First-principles data

DFT-r2SCAN predicts that the Si–vacancy complex (Si_Hf–V_Hf) in ZrHfO4 in Pc, #7 (polar orthorhombic phase, Hf and Zr in alternate (001) planes, charge -4, C1 symmetry, local vibrational mode: the 3rd highest of 3, mainly a stretch of O-Si) (remark: its lab check passed, but had no case like this; may lie within the host's longitudinal optical band) has a harmonic wavenumber of 828 cm-1, a harmonic wavenumber (³⁰Si in place of ²⁸Si at the defect's Si) of 825 cm-1 and a harmonic wavenumber (¹⁸O in place of ¹⁶O at an O 1.66 Å from the defect's Si) of 804 cm-1.

DFT-r2SCAN gives ScAl3 in Pm-3m, #221 (L12 phase, under P = 8 GPa, tensile loading along [100], remaining stress components relaxed, stress and strain referred to the hydrostatically compressed state) (remark: past the first instability in r2SCAN) a transverse strain (along [010], at 32.5% tensile strain) of -4.4 %, a transverse strain (along [010], at 35% tensile strain) of -4.8 %, a transverse strain (along [010], at 37.5% tensile strain) of -5.0 %, a transverse strain (along [010], at 40% tensile strain) of -5.2 %, a transverse strain (along [010], at 42.5% tensile strain) of -5.4 % and a transverse strain (along [010], at 45% tensile strain) of -5.5 %.

PBEsol on HSE06 geometries predicts that an O vacancy with added NH (charge 0; 1.6 Å into the amorphous InGaZnO4 from the interface; nearest its centre are H at 0.5 Å, N at 0.5 Å and In at 2.3 Å) in a stack of a-SiO2 on a-InGaZnO4 (remark: atoms' shifts narrowly missed their lab check; one small model of the interface) has an initial-state O 1s binding-energy shift caused by the defect (one atom 3.0 Å from the defect's centre, the higher in value of 2 sorts there) of 0.04 eV, an initial-state O 1s binding-energy shift caused by the defect (one atom 3.2 Å from the defect's centre) of -0.03 eV, an initial-state O 1s binding-energy shift caused by the defect (one atom 3.3 Å from the defect's centre) of 0.02 eV, an initial-state Zn 2p binding-energy shift caused by the defect (one atom 3.3 Å from the defect's centre) of 0.04 eV, an initial-state O 1s binding-energy shift caused by the defect (mean over 2 atoms 3.4 Å from the defect's centre) of -0.06 eV and an initial-state O 1s binding-energy shift caused by the defect (mean over 2 atoms 3.6 Å from the defect's centre) of -0.11 eV.

r²SCAN-D4//ωB97X-D3(BJ) gives the gas-phase dissociative ionization e⁻ + Sb(tBu)Cl2 → Sb(tBu)Cl⁺ + Cl + 2 e⁻ (remark: not checked against measurements) a thermochemical threshold energy at 0 K of 11.11 eV.

DFT-r2SCAN predicts that an O atom (bonded to 1 In and 3 Zn; 3.14 Å from the defect) at an O vacancy (charge 0; the missing O was bonded to 1 In, 2 Ga and 1 Zn; nearest metals In at 1.6 Å, Ga at 2.0 Å, Zn at 2.1 Å, Ga at 2.2 Å and Zn at 3.6 Å) in non-crystalline In–Ga–Zn oxide with [In]:[Ga]:[Zn] = 1:3:2 (remark: such values missed their lab check; a learned potential made the glass) has a quadrupole coupling C_Q of ¹⁷O of -1.63 MHz and a field-gradient asymmetry η of 0.31.

r²SCAN ΔSCF on r²SCAN+rVV10 geometries predicts that a surface O atom (bonded to H and 2 Al, and to Al of the adsorbate; level with the adsorbate-free surface's top heavy atom; one of 2 alike) beside the adsorbed product of the step O-H* + AlMe2(OiPr) → O-AlMe(OiPr)* + CH4 on hydroxylated α-Al2O3 (0001) facet with bridge-bonded OH at a surface concentration of 15.3/nm² (adsorbed at an areal density of 0.73/nm²) (remark: its lab check passed, but had no case like this; the product may have lower forms) has a core-level O 1s binding energy (from the vacuum level of the adsorbate-free surface, calibrated to one measured line) of 536.38 eV, a core-level O 1s binding-energy shift (relative to the substrate's own line) of 2.14 eV, an initial-state part of the O 1s shift (relative to the substrate's own line) of 1.49 eV and a final-state (screening) part of the O 1s shift (relative to the substrate's own line) of 0.65 eV.

rev-vdW-DF2 gives Ru(acac)2(CO)2 adsorbed on Ru(0001) precovered with 5.0 CH3 per nm² (1.59 nm² cell, acac: acetylacetonate) (remark: this method missed its lab check on clean surfaces) an adsorption energy (negative if bound) of -1.53 eV and a change in adsorption energy from the clean surface (positive if weaker) of 1.35 eV.

r²SCAN with HSE06 band edges predicts that a H-on-F substitution in orthorhombic YF3 (site 8d, coordination Y ×3, F ×8, d_avg = 2.55 Å) (remark: the carriers may be the host's own; a charge may not be stable; the host's gap may be too narrow; the carriers probably lie mostly on the host's atoms) has a transition level above valence band (0/-1) of 9.42 eV, a transition level below conduction band (0/-1) of 0.84 eV, a transition level above valence band (-1/-2) of 9.43 eV and a transition level below conduction band (-1/-2) of 0.83 eV.

r²SCAN+rVV10 gives the reaction Si-O + H2 → Si-H + H-O of one molecule with one Si-O bond in non-crystalline Zn2SiO4 (clean amorphous host at a representative Si–O bond (1.61 Å), attacked Si environment 4 O, leaving O environment 1 Si + 2 Zn at 118° and 148° to the bond) (remark: a learned potential made the glass) a Bader charge of the attacked Si of 3.22 e and a Bader charge of the leaving O of -1.50 e.

DFT-PBEsol gives AlN in the NaCl (B1) structure containing 8.33% strontium and 8.33% silicon on the metal sites (stress-free, Al40Sr4Si4N48 SQS supercell, one configuration) (remark: not checked against measurements) a lattice constant a of 4.174 Å.

r²SCAN-D4/SMD//B3LYP-D4 predicts that the aqueous-phase reaction of OH⁻ with SiH2(SiH3)-SiH3 (Si cluster model) that breaks the Si-Si bond (without additional explicit water molecules, etchant 1 mol L⁻¹, associative route) (remark: this method missed its lab check; no saddle was found, so a constrained structure stands in for it; with so few waters the separated reactants lie too high, so the etchant seems too reactive) has a Gibbs energy of the second transition state relative to the separated reactants (Si-Si breaks, 25 °C) of 0.8 kJ/mol.

HSE06+D3(BJ) gives an O vacancy with added 2 H near the interface of amorphous Al2O3 on SnO(001) (1.1 Å into the a-Al2O3 from interface 1) (remark: one site in one model; not checked against measurements) a binding energy (positive if bound) relative to 2 free H atoms (charge 0 before and after) of 5.66 eV, a binding energy (positive if bound) relative to 2 free H atoms (Fermi level at the VBM of SnO) of 5.66 eV, a binding energy (positive if bound) relative to 2 free H atoms (Fermi level at mid-gap of SnO) of 5.66 eV and a binding energy (positive if bound) relative to 2 free H atoms (Fermi level at the CBM of SnO) of 5.66 eV.